DFT results

formula  symmetry  case  method  remark  ω_max(Γ) [1/cm]
trigonal AlScYN3  P3m1, #156  -2% uniaxial strain along [0001]  GGA-PBEsol  without LO-TO splitting  666
triclinic Ba3As2P4N8O6  P-1, #2  +2.4% uniaxial strain along [001]  r²SCAN  without LO-TO splitting  1183